Simulation summary

compound	space group	case	functional	remark	result
(101)-oriented alpha-cristobalite SiO₂ with 4.9 Q3 Si-OH surface sites per nm²	-	band of the antisymmetric N-C stretch of CH3 bonded to N (mixed with the rock of CH3 bonded to C; rock of CH3 bonded to N; one mode per cell) at the reacting site after the step O-H* + Mo(NtBu)2(NMe2)2 → O-Mo(NtBu)2(NMe2)* + HNMe2, 1.6 nm² per periodic cell	rev-vdW-DF2	the product may have lower forms	mean length of the stretching bonds 1.458 Å
Ru(0001), with a quarter layer of O in hcp hollows (2×2)	-	C atom (bonded to 3 F and C; one of 2 alike) of intact adsorbed hexafluoroacetylacetone (enol), coverage 0.99 per nm²	r²SCAN ΔSCF on r²SCAN+rVV10 geometries	its lab check passed, but had no case like this	core-level C 1s binding energy (from the Fermi level, calibrated to one measured line) 291.23 eV
isolated AlN(101̄0) slab of 3 cation planes built from the P6_3mc wurtzite phase	-	without adsorbed species	one-shot HSE06 on r²SCAN+rVV10 orbitals and geometries	not checked against measurements; it may have no barrier to the lower form; only metastable; the k-mesh can miss a band edge	ionisation energy (mean of both faces) 6.49 eV; electron affinity (mean of both faces) 2.67 eV; calculated band gap (counting any surface states) 3.82 eV
low-density non-crystalline InGaZnO₄ (mass density 5.24 g/cm³)	-	In atom (neighbours O at 2.11, 2.13, 2.19, 2.41 and 2.41 Å; H at 1.92 Å; nearest metal Ga at 2.97 Å; 1.92 Å from the defect) at an O vacancy holding two H (charge 0; as two H on metals; the missing O was bonded to 2 In and 2 Zn; nearest metals Zn at 2.1 Å, In at 2.2 Å, Zn at 2.6 Å, In at 3.2 Å and Ga at 3.4 Å)	LAK ΔSCF on r²SCAN geometries	not checked against measurements; a learned potential made the glass; includes a lasting rearrangement of the glass	core-level In 3d binding-energy shift (relative to its element's mean in the defect-free film) 0.57 eV
P-4m2 phase of Si₃Ge with arsenic substituted for 3.12% of its germanium atoms (3.8×10²⁰ dopants per cm³)	-	neutral dopants arranged periodically in an ordered alloy, fixed undoped r2SCAN cell, without spin-orbit interaction	TASK on r²SCAN geometries	not checked against measurements	Fermi level above the conduction band edge (undoped host with as many electrons in rigid bands) 0.347 eV; density of states at the Fermi level (undoped host with as many electrons in rigid bands) 2.8e+21 per eV per cm³
F-atom loss on electron ionization of gaseous GaH₂F (products: GaH₂⁺ + F + 2 e⁻)	-	-	r²SCAN-D4//ωB97X-D3(BJ)	not checked against measurements	thermochemical threshold energy at 0 K 12.78 eV
C vacancy near the interface of SiO2 on 4H-SiC(11-20)	-	0.8 Å into the 4H-SiC from interface 2, at a site bonded to 1 O + 3 Si	HISS	one site in one model; one charge is only metastable; the defect moves or rebonds away from this site; includes a wider rearrangement of the stack; the same calculation in HSE06 missed its lab check	transition level above valence band of 4H-SiC (0/-1) 4.32 eV
Ti	P63/mmc	interstitial C, most stable site, C next to 6 Ti, C taken from CH4 with release of H2	RPBE on rescaled r²SCAN geometries	the same calculation in r2SCAN missed its lab check on heats of solution	solution energy (without zero-point energy) -0.25 eV; solution energy (with zero-point energy from r2SCAN) -0.79 eV
4H-silicon carbide	-	Ga substitutional on Si, lowest-energy configuration for each charge state	DD-r²SCAN	not checked against measurements	lowest principal value of the elastic dipole (positive if it expands the crystal) (charge 0) 1.2 eV; middle principal value of the elastic dipole (positive if it expands the crystal) (charge 0) 8.7 eV; highest principal value of the elastic dipole (positive if it expands the crystal) (charge 0) 8.9 eV
monoclinic ZrO2	P21/c	Te on O's site, on the O site with 3 Zr neighbours at a mean 2.09 Å, net spin 0 μB at charge +8 and 1 μB at charge +7	HISS	it has rearranged away from the named sites; one charge is never the lowest (negative U); an unsure charge correction; such values missed their lab check	relaxation energy (charge +8, from the geometry of charge +7) 2.46 eV; relaxation energy (charge +7, from the geometry of charge +8) 2.45 eV
an extra Ba atom in hydrogenated amorphous silicon nitride (SiN:H) with 20% H	-	charge 0, mean over cells	PBEsol on r²SCAN geometries	not checked against measurements; the glass is a bond-switching model; a lower path may be missing; may be too low, as a lower state was found	barrier to migrate 10 Å from its lowest site 3.74 eV
clean cobalt (0001) surface	-	ordered monolayer of the alkyne C14H26 (R-C≡CH → RCC* + ½ H2, R = dodecyl), areal density 4.76 nm⁻², 1-molecule supercell	rev-vdW-DF2	not checked against measurements	reaction energy per molecule (from the uncoated surface and the gas, negative if favourable) -3.00 eV; reaction energy per area (from the uncoated surface and the gas, negative if favourable) -14.3 eV/nm²; work function of the uncoated surface 5.22 eV
free-standing (011) slab of polar orthorhombic (Pca21) Hf₀.₅Zr₀.₅O₂ with 3 cation layers	-	bulk polarization along c, layer-by-layer Hf/Zr ordering, no adsorbates, face labels follow the as-cut polarization	r²SCAN+rVV10	not checked against measurements; the film left that phase as it relaxed, and what it became depends on the search	mean bond length in cation layer 1 (counted from the polarization's positive face) 2.051 Å; mean bond length in cation layer 2 (counted from the polarization's positive face) 2.094 Å; mean bond length in cation layer 3 (counted from the polarization's positive face) 2.057 Å
w-ZnO:Mg with Mg at 25% of cation sites, located in every other (0001) cation plane	-	supercell of Zn₃₆Mg₁₂O₄₈, σij = 0 for all components	r²SCAN+rVV10	not checked against measurements	electromechanical coupling kt² 11.6 %
gas-phase dissociative ionization e⁻ + GeF4(PMe3) → GeF4 + PMe3⁺ + 2 e⁻	-	-	PBE0-D3(BJ)//ωB97X-D3(BJ)	not checked against measurements	thermochemical threshold energy at 0 K 8.53 eV
gaseous Ta(tBu)Cl4	-	name: (tert-butyl)tetrachlorotantalum	ωB97M-V//ωB97X-D3(BJ)	-	change in the cation's energy on relaxing from the neutral's geometry -1.83 eV; change in the anion's energy on relaxing from the neutral's geometry -0.32 eV
SiCl₂I₂_ads → SiClI₂_ads + Cl_ads on silicon-terminated Mo₃Si(110)	-	-	RPBE//rev-vdW-DF2	not checked against measurements	reaction energy (each species adsorbed separately) -0.47 eV
Rh(CH₂CHCH₂)₃ + N₂H₄ → Rh(CH₂CHCH₂)₂(NH₂NH) + CH₃CHCH₂ (gas-phase protonolysis)	-	-	ωB97X-D3(BJ)	-	Rh-C distance (reacting bond in the first reactant) 2.13 Å; Rh-C Mayer bond order (reacting bond in the first reactant) 1.77; Hirshfeld charge on the Rh in the first reactant 0.39 e; H-N distance (reacting bond in the second reactant) 1.02 Å; H-N Mayer bond order (reacting bond in the second reactant) 0.99
CH₂CNC/CoSi(100) with mixed Co/Si termination	-	-	r²SCAN+rVV10//rev-vdW-DF2	the same calculation in rev-vdW-DF2 missed its lab check; the slab's lower magnetic state isn't used	formation energy (against CH4(g), NH3(g) and H2(g)) 4.72 eV
the gas-phase abstraction RuCl4 + SiH3 → RuCl3 + SiH3Cl	-	-	ωB97X-D3(BJ)	a ground state's spin is unsure	Ru-Cl distance (reacting bond in the first reactant) 2.16 Å; Ru-Cl Mayer bond order (reacting bond in the first reactant) 1.10; Hirshfeld charge on the Ru in the first reactant 0.51 e
bare (101̄0) face of GaN	-	C atom (in C2H5O; bonded to 2 H, O and C) of reacted EtOH (split into C2H5O (on Ga) and H (on N)), at a coverage of 1.01/nm²	HSE06 ΔSCF on r²SCAN+rVV10 geometries	its lab check passed, but had no case like this; other products may be lower	core-level C 1s binding energy (from the vacuum level of the adsorbate-free surface, calibrated to one measured line) 290.53 eV
bare (100)-oriented MgO substrate	-	etch step PF3(g) → F (on 2 Mg) + PF2 (on 2 Mg and 1 O) (PF3 breaking its P-F bond), A_cell = 1.41 nm²	r²SCAN+rVV10	the saddle covers only a later part of the step; the saddle may be that of another motion; charges from the smooth valence density	total Bader charge of the atoms that came from the gas (at the transition state) -0.23 e
gas-phase dissociation FeCp(SiH3)(CO)2⁺ → FeCp(SiH3)(CO)⁺ (rearranged) + CO	-	-	ωB97M-V//ωB97X-D3(BJ)	not checked against measurements; the double hybrid and the other functionals disagree; a ground state's spin is unsure	dissociation energy at 0 K 1.06 eV
amorphous indium gallium zinc oxide with an atomic ratio of In:Ga:Zn = 3:2:1	-	In atom (bonded to 5 O; to 6 O without the defect; 3.09 Å from the defect) at interstitial H (charge +1; as a hydroxyl; nearest metals Ga at 2.4 Å, In at 2.6 Å, In at 2.9 Å, In at 2.9 Å and In at 3.1 Å)	LAK on r²SCAN geometries	such values missed their lab check, which had only other elements; a learned potential made the glass; includes a lasting rearrangement of the glass; the sign means little, as η is near 1	quadrupole coupling C_Q of ¹¹⁵In -271 MHz
amorphous HfO₂ surface with an OH density of 6.7 nm⁻²	-	reaction C3H9Si* + H2O → C3H10OSi + H* at a full inhibitor layer of (dimethylamino)trimethylsilane (bound by SiMe3(NMe2) + H* → SiC3H9* + C2H7N; 2.5 per nm²), 1.19 nm² supercell, gas pressure 10 Pa	transition-state theory on HSE06-D3(BJ)//r²SCAN+rVV10	r2SCAN+rVV10 missed its lab check on layers' densities and losses; a higher saddle may lie on the way; one patch of a glass that a learned potential made; with estimated vibrations	log10 of the rate constant of the reaction from the adsorbed state in s⁻¹ (250 °C) -3.8
organosilicate glass (SiCOH) with CH2 as a quarter of its bridges (modelled as Si32C16O48H32)	-	reaction Si-O + H2O → Si-OH + H-O of one molecule with one Si-O bond, at one 1.63 Å bond picked as typical, with the attacked Si bonded to 4 O, and the leaving O to 2 Si at an angle of 144° to the bond	r²SCAN+rVV10	this method missed its lab check on reaction energies; the glass is a bond-switching model	free energy of reaction (each gas at 1 bar, 25 °C) 1.13 eV; free energy of reaction (each gas at 1 bar, 400 °C) 1.74 eV; free energy of reaction (each gas at 1 bar, 900 °C) 2.50 eV
Au-Al compound Au₂Al	Pnma	r2SCAN-relaxed structure, b < a < c	HSE06	-	ballistic conductance per area (across the (111) plane) 0.560 ×10¹⁵ S/m²
[Fe(C₅HF₆O₂)(H₂O)₄]2+ (solvent: water)	-	octahedral, sextet, ligand bound by 2 carbonyl O; ligand, in any protonation state: hexafluoroacetylacetonate	ωB97M-V/SMD//B3LYP-D4 with no outer waters	-	intrinsic atomic orbital charge on Fe 1.97 e; intrinsic atomic orbital charge on the hexafluoroacetylacetonate ligand -0.57 e; mean intrinsic atomic orbital charge per water ligand 0.15 e; intrinsic atomic orbital charge on the most positive H 0.456 e; spin population on Fe 4.37
Si-site vacancy at the Si-terminated surface of the CrB-type ZrSi(010) slab	-	ideal bulk truncation, energetically most favorable termination	r²SCAN + transition-state theory with r²SCAN vibrations	this method missed its lab check on pure metals' adatoms	log10 of the defect's own diffusion coefficient in cm²/s at 300 °C (across [001]) -21.8; log10 of the surface mass-transport diffusivity δD in cm³/s at 100 °C (across [001], stoichiometric crystal) -60.3; log10 of the surface mass-transport diffusivity δD in cm³/s at 300 °C (across [001], stoichiometric crystal) -42.6; log10 of the surface mass-transport diffusivity δD in cm³/s at 400 °C (across [001], stoichiometric crystal) -37.7
SiH(NMe2)3 adsorbed on bare NiSi(010), in the setting Pnma, whose b is the shortest axis	-	coverage 0.89 per nm², intact	r²SCAN+rVV10	the thin slab distorts; the surface is metastable, as it has a lower form; at best metastable, as a reacted form is lower in r2SCAN+rVV10	shortest bond from adsorbate Si to surface Ni 2.29 Å; shortest bond from adsorbate N to surface Si 1.92 Å; shortest bond from adsorbate H to surface Ni 1.52 Å; largest change in Si-H bond length on adsorption 0.251 Å; largest change in Si-N bond length on adsorption 0.233 Å; largest change in C-N bond length on adsorption 0.039 Å
vacancy-compensated La-doped Pca2₁ Hf₀.₅Zr₀.₅O₂, La on 6.25% of cation sites and vacancies on 1.56% of O sites	-	epitaxial constraint: polar phase (111), biaxial strain +2%, orientation of lowest energy for this phase, 1 SQS, Hf₁₅Zr₁₅La₂O₆₃	r²SCAN+rVV10	not checked against measurements	energy relative to the polar Pca21 film 0.0 meV per formula unit
isolated neutral Y–Lu atom pair	-	lowest electronic state found, classical scattering, repulsive part of the potential, vs. center-of-mass energy	scalar-relativistic MP2	not checked against measurements; less sure, as one determinant describes the pair poorly; far from CCSD(T), as second order isn't enough	momentum-transfer cross section (at 3000 eV) 1.01 Å²